Computed values

With DFT (r2SCAN), we obtain for ordered Hf0.875Zr0.125C (Fm-3m) a net magnetic moment μ of 0.00 μB per atom.
With r2SCAN+rVV10, we obtain for RuSiO6 (P-42_1m) a net magnetic moment μ of 0.00 μB per atom.
With DFT (r2SCAN), we obtain for V5B2As (I4/mcm) a net magnetic moment μ of 0.00 μB per atom.
With hybrid DFT (HSE06), we obtain for La2Tc3O9 (P-3c1) a net magnetic moment μ of 0.00 μB per atom.
With DFT (r2SCAN), we obtain for Be2AlO2N (P-3m1) a net magnetic moment μ of 0.00 μB per atom.
Calculations on Cu2HfO4 (I4_1/a) with r2SCAN+rVV10 yield a net magnetic moment μ of 0.00 μB per atom.
Calculations on LiGaTe2 (Pna2_1) with hybrid DFT (HSE06) yield a net magnetic moment μ of 0.00 μB per atom.
With r2SCAN+U, we obtain for Cu9Mg8Fe3Sb4O27 (P-62m) (remark: the magnetic order is undecided) a net magnetic moment μ of 0.10 μB per atom.
Calculations on Zn2MnWS6 (C2/m) with r2SCAN+rVV10 yield a net magnetic moment μ of 0.04 μB per atom.
With DFT (r2SCAN), we obtain for FeAl2Ge (Pmma) a net magnetic moment μ of 0.00 μB per atom.
With DFT (r2SCAN), we obtain for Th2CoC2 (I4/mmm) a net magnetic moment μ of 0.00 μB per atom.
Calculations on Fe2MoO6 (P6_3/mmc) with r2SCAN+U yield a net magnetic moment μ of 0.00 μB per atom.
With r2SCAN+rVV10, we obtain for NaHgAs (Pnma) a net magnetic moment μ of 0.00 μB per atom.
With DFT (r2SCAN), we obtain for Ba2InCrN4 (C2/m) a net magnetic moment μ of 0.00 μB per atom.
Calculations on YGaMoO6 (P2_12_12_1) with DFT (r2SCAN) yield a net magnetic moment μ of 0.00 μB per atom.
With DFT (r2SCAN), we obtain for Re3Fe2B (P6_3/mmc) a net magnetic moment μ of 0.00 μB per atom.